DFT results

| formula | symmetry | theory | remark | E_f [eV per atom] | experiment |
|---|---|---|---|---|---|
| tetragonal ordered PbTi0.5Zr0.5O3 | P4/mmm | r²SCAN | doubtful: it includes the strain energy of another functional's geometry | -2.6 | - |
| orthorhombic As4 Mo2 Ta1 W1 | Pmm2 | r2SCAN+rVV10 | doubtful: it includes the strain energy of another functional's geometry | -0.3 | - |
| cubic lead titanium oxide | - | LDA | - | -2.7 | PbTiO3 (distorted CaTiO3 type, P4mm): formation enthalpy = -286.5 kcal/mol (298 K) |
| trigonal Al1 In2 N6 Sc3 | P31m | r²SCAN | - | -1.2 | - |
| tetragonal Cr9 Ge4 Pr1 | I4/mcm | PBE | - | -0.1 | - |
| tetragonal In1 Li1 O1 | P4/mmm | PBE | - | -1.1 | - |
| CdCrSi | C2 | LDA | doubtful: it includes the strain energy of another functional's geometry | 0.2 | - |
| CuNiSn | I4/mmm | PET-OMat-S (machine-learned potential) | - | -0.1 | - |